DFT results

BaSr2CrF8 (P-1, #2), neutral point defect Ba_Sr, 36-atom supercell by PBEsol+U → net spin moment of the cell 12 μB, largest spin moment on one atom 3.815 μB
HfTiInN (P-3m1), (11-20) surface, 7.9 Å film by HSE → work function 3.4 eV
TiNb2Pt (P42/mmc, #131), neutral point defect Nb_Ti, 32-atom supercell, referenced to the pure elements by AM05 (remark: doubtful: it includes the strain energy of another functional's geometry) → formation energy 0.3 eV
mercury sulfide (Pmn21, #31), (100)-oriented surface, film thickness 15.3 Å by LAK → share of 589 nm light that the free film absorbs 1.997 %, share of 193 nm light that the free film absorbs 23.67 %
Rb2P2MnS6 (P21/c, #14), (010)-oriented surface, film thickness 12.2 Å by HSE → largest spin moment on one atom 4.583 μB
ordered InSbTe0.5S2.5 (Cm, #8) by rVV10 → electron effective mass 0.35 electron masses
CrRu5Al4 (P4/mmm) by SevenNet-l3i5 (machine-learned potential) → shear modulus (Hill average) 68.96 GPa, Young's modulus (Hill average) 186.6 GPa, elastic constant C11 305.1 GPa, elastic constant C12 153.6 GPa, elastic constant C13 165.3 GPa, elastic constant C33 325.0 GPa
K2Sn2S5 (C2/c), Cl substituting for S (site 1 of 3), 1 in 20 by r²SCAN → computed widest gap near the Fermi level 1.160 eV, computed gap between filled and empty levels 0.076 eV; vs measured: undoped K2Sn2S5 (monoclinic, C2/c): band gap 2.36 eV